DFT results

Task: estimate the DFT (r2SCAN) result for the (107) surface plane of Ca3AgHClF3 (space group Imm2) (remark: may be polar).
Answer: specific surface energy 0.45 J/m2

Task: estimate the r²SCAN+U result for the (001) surface plane of MgNiO2 (space group P4/mmm).
Answer: specific surface energy 1.15 J/m2

Q: What does DFT-PBEsol give for the (101) surface plane of Ti2Pt2AlSb (space group I-42d)?
A: The specific surface energy is 1.93 J/m2.

Q: What does r²SCAN+D3 give for the (0001) surface plane of trifluorosulfonium tetrafluoroborate ((SF3)(BF4)) (space group P63mc)?
A: The specific surface energy is 0.11 J/m2.

Q: What does DFT (r2SCAN) give for the (01-12) surface plane of AgBiTi2O6 (space group R3)?
A: The specific surface energy is 0.87 J/m2.

Q: What does DFT (r2SCAN) give for the (101) surface plane of ZnVN2 (space group I-42d)?
A: The specific surface energy is 1.56 J/m2.

Task: estimate the DFT (r2SCAN) result for the (10-10) surface plane of yttrium sulfide (Y2S3) (space group P63/m).
Answer: specific surface energy 0.48 J/m2

Q: What does DFT (r2SCAN) give for the (111) surface plane of Sr2Bi2ZnTi3O12 (space group C2)?
A: The specific surface energy is 0.93 J/m2.

Task: estimate the DFT (r2SCAN) result for the (001) surface plane of double perovskite tricalcium tungstate.
Answer: specific surface energy 1.14 J/m2

Task: estimate the DFT (r2SCAN) result for the (110) surface plane of Nb2Ru6B (space group Fm-3m).
Answer: specific surface energy 2.89 J/m2

Q: What does DFT-PBEsol give for the (10-13) surface plane of MoZn2 (space group P63/mmc)?
A: The specific surface energy is 2.07 J/m2.

Task: estimate the r²SCAN+rVV10 result for the (11-20) surface plane of tantalum arsenide (TaAs) (space group P-6m2).
Answer: specific surface energy 2.41 J/m2

Task: estimate the DFT (r2SCAN) result for the (20-1) surface plane of Pt2Ga2O7 (space group C2/m).
Answer: specific surface energy 0.99 J/m2

Q: What does DFT (r2SCAN) give for the (100) surface of Sc3ZrSe4 (space group Pm-3m)?
A: The specific surface energy is 0.32 J/m2.

Q: What does DFT (r2SCAN) give for the (3-2-12) surface of Pb3Sb4O9 (space group R3)?
A: The specific surface energy is 0.31 J/m2.

Q: What does DFT (r2SCAN) give for the (110) surface plane of ScCuSn (space group F-43m)?
A: The specific surface energy is 1.59 J/m2.

Q: What does DFT (r2SCAN) give for the (100) surface plane of Cs5KTi2O7 (space group P21)?
A: The specific surface energy is 0.35 J/m2.

Task: estimate the DFT (r2SCAN) result for the (11-1) surface plane of YScO2(O2) (space group Cm).
Answer: specific surface energy 0.91 J/m2

Q: What does DFT (r2SCAN) give for the (110) surface of AlTi3V2N3 (space group P4/mmm)?
A: The specific surface energy is 1.70 J/m2.

Q: What does DFT (r2SCAN) give for the (01-11) surface of ScAl4Ti5N10 (space group P3m1)?
A: The specific surface energy is 2.36 J/m2.

Task: estimate the DFT (r2SCAN) result for the (100) surface plane of Y2AgBiAl2Ti2O12 (space group P1) (remark: may be polar).
Answer: specific surface energy 1.22 J/m2

Task: estimate the r²SCAN+U result for the (11-1) surface of WO3 (space group Cc) (remark: may be polar).
Answer: specific surface energy 0.68 J/m2

Q: What does DFT (r2SCAN) give for the (210) surface plane of barium orthotellurate (Ba3TeO6) (space group P-1)?
A: The specific surface energy is 0.92 J/m2.

Q: What does DFT (r2SCAN) give for the (001) surface plane of ReGaSi (space group P4/nmm)?
A: The specific surface energy is 1.77 J/m2.

Q: What does r²SCAN+rVV10 give for the (010) surface plane of BeGaAsTe (space group Pna21)?
A: The specific surface energy is 0.63 J/m2.

Q: What does DFT-PBEsol give for the (10-10) surface plane of Nb2SnB (space group P63/mmc)?
A: The specific surface energy is 2.03 J/m2.

Q: What does DFT (r2SCAN) give for the (01-18) surface plane of Ta6Zn7 (space group R-3m)?
A: The specific surface energy is 2.47 J/m2.

Q: What does DFT (r2SCAN) give for the (12-31) surface plane of TaMo2 (space group P-3m1)?
A: The specific surface energy is 3.18 J/m2.

Q: What does DFT (r2SCAN) give for the (01-12) surface of NiPd3O8 (space group R-3m) (no spin)?
A: The specific surface energy is 1.44 J/m2.

Task: estimate the DFT (r2SCAN) result for the (010) surface plane of PtGeS (space group Pca21).
Answer: specific surface energy 0.76 J/m2

Task: estimate the r²SCAN+rVV10 result for the (10-11) surface plane of CdGeS2 (space group R-3m).
Answer: specific surface energy 0.49 J/m2

Q: What does r²SCAN+rVV10 give for the (10-17) surface plane of CsPrS2 (space group R-3m)?
A: The specific surface energy is 0.51 J/m2.